{"compound": "ZnTaNbO6", "space_group": "P-31c, trigonal", "method": "r2SCAN", "electron density of states mass [m_e]": 2.0, "effective density of conduction states at 300 K [per cm³]": 7.2e+19, "distance to the next conduction band [eV]": 0.22, "hole mass [m_e]": 2.0, "hole density of states mass [m_e]": 11, "effective density of valence states at 300 K [per cm³]": 8.7e+20}
{"compound": "YbBiBr6", "space_group": "R3, rhombohedral", "method": "r²SCAN+rVV10", "electron density of states mass [m_e]": 13, "effective density of conduction states at 300 K [per cm³]": 1.1e+21, "distance to the next conduction band of its spin [eV]": 3.65, "hole mass [m_e]": 2.3, "hole density of states mass [m_e]": 6.2, "effective density of valence states at 300 K [per cm³]": 3.9e+20}
{"compound": "Gd5Tc2O12", "space_group": "C2/m, monoclinic", "method": "r2SCAN", "electron density of states mass [m_e]": 12, "effective density of conduction states at 300 K [per cm³]": 1.1e+21, "distance to the next conduction band of its spin [eV]": 0.94, "hole mass [m_e]": 6.2, "hole density of states mass [m_e]": 5.9, "effective density of valence states at 300 K [per cm³]": 3.6e+20}
{"compound": "K2B6H6", "space_group": "Fm-3m, cubic", "method": "r2SCAN", "electron density of states mass [m_e]": 2.3, "effective density of conduction states at 300 K [per cm³]": 8.7e+19, "distance to the next conduction band [eV]": 0.50, "hole mass [m_e]": 5.6, "hole density of states mass [m_e]": 19, "effective density of valence states at 300 K [per cm³]": 2.1e+21}
{"compound": "Zr2ON2", "space_group": "P1, triclinic", "method": "r2SCAN", "electron density of states mass [m_e]": 0.73, "effective density of conduction states at 300 K [per cm³]": 1.6e+19, "distance to the next conduction band [eV]": 0.65, "hole mass [m_e]": 1.6, "hole density of states mass [m_e]": 1.9, "effective density of valence states at 300 K [per cm³]": 6.7e+19}
{"compound": "CsCmSe2", "space_group": "R-3m, rhombohedral", "method": "r²SCAN+rVV10", "electron density of states mass [m_e]": 0.87, "effective density of conduction states at 300 K [per cm³]": 2e+19, "distance to the next conduction band of its spin [eV]": 0.32, "hole mass [m_e]": 0.84, "hole density of states mass [m_e]": 1.4, "effective density of valence states at 300 K [per cm³]": 4e+19}
{"compound": "CaCd2TeO6", "space_group": "P21/c, monoclinic", "method": "r2SCAN", "electron density of states mass [m_e]": 0.30, "effective density of conduction states at 300 K [per cm³]": 4.1e+18, "distance to the next conduction band [eV]": 2.00, "hole mass [m_e]": 8.0, "hole density of states mass [m_e]": 17, "effective density of valence states at 300 K [per cm³]": 1.8e+21}
{"compound": "Ba4CaCu2Cr4F28", "space_group": "C2, monoclinic", "method": "r²SCAN+U", "electron density of states mass [m_e]": 14, "effective density of conduction states at 300 K [per cm³]": 1.3e+21, "distance to the next conduction band of its spin [eV]": 0.02, "distance to the conduction bottom of the other spin [eV]": 2.44, "hole density of states mass [m_e]": 13, "effective density of valence states at 300 K [per cm³]": 1.1e+21}
{"compound": "Na4Fe2O5", "space_group": "P21/c", "method": "r²SCAN+U", "electron density of states mass [m_e]": 0.73, "effective density of conduction states at 300 K [per cm³]": 1.6e+19, "distance to the next conduction band of its spin [eV]": 0.25, "hole mass [m_e]": 4.8, "hole density of states mass [m_e]": 4.5, "effective density of valence states at 300 K [per cm³]": 2.4e+20}
{"compound": "Y2GeAt2", "space_group": "R-3m, rhombohedral", "method": "r²SCAN+rVV10", "electron density of states mass [m_e]": 1.8, "effective density of conduction states at 300 K [per cm³]": 6.2e+19, "distance to the next conduction band [eV]": 2.36, "hole mass [m_e]": 0.74, "hole density of states mass [m_e]": 1.5, "effective density of valence states at 300 K [per cm³]": 4.7e+19}
{"compound": "Cs3LiIrO4", "space_group": "C2/c, monoclinic", "method": "r2SCAN", "electron density of states mass [m_e]": 18, "effective density of conduction states at 300 K [per cm³]": 1.9e+21, "distance to the next conduction band of its spin [eV]": 0.00, "hole mass [m_e]": 46, "hole density of states mass [m_e]": 18, "effective density of valence states at 300 K [per cm³]": 2e+21}
{"compound": "AuI", "space_group": "P42/ncm, tetragonal", "method": "r²SCAN+rVV10", "electron density of states mass [m_e]": 1.3, "effective density of conduction states at 300 K [per cm³]": 3.8e+19, "distance to the next conduction band [eV]": 0.00, "hole mass [m_e]": 0.60, "hole density of states mass [m_e]": 1.2, "effective density of valence states at 300 K [per cm³]": 3.2e+19}
{"compound": "Fr2HBr", "space_group": "R-3m, rhombohedral", "method": "r²SCAN+rVV10", "electron density of states mass [m_e]": 0.45, "effective density of conduction states at 300 K [per cm³]": 7.6e+18, "distance to the next conduction band [eV]": 1.53, "hole mass [m_e]": 4.9, "hole density of states mass [m_e]": 12, "effective density of valence states at 300 K [per cm³]": 1e+21}
{"compound": "ZrTiI6", "space_group": "C2/m, monoclinic", "method": "r²SCAN+U+rVV10", "electron density of states mass [m_e]": 2.7, "effective density of conduction states at 300 K [per cm³]": 1.1e+20, "distance to the next conduction band of its spin [eV]": 0.24, "hole mass [m_e]": 8.6, "hole density of states mass [m_e]": 5.6, "effective density of valence states at 300 K [per cm³]": 3.3e+20}
{"compound": "TaSeO5", "space_group": "P1, triclinic", "method": "r2SCAN", "electron density of states mass [m_e]": 2.3, "effective density of conduction states at 300 K [per cm³]": 8.8e+19, "distance to the next conduction band [eV]": 0.39, "hole mass [m_e]": 7.5, "hole density of states mass [m_e]": 7.9, "effective density of valence states at 300 K [per cm³]": 5.6e+20}
{"compound": "CuInW2O8", "space_group": "C2/c, monoclinic", "method": "r2SCAN", "electron density of states mass [m_e]": 3.7, "effective density of conduction states at 300 K [per cm³]": 1.8e+20, "distance to the next conduction band [eV]": 0.28, "hole mass [m_e]": 3.4, "hole density of states mass [m_e]": 5.9, "effective density of valence states at 300 K [per cm³]": 3.6e+20}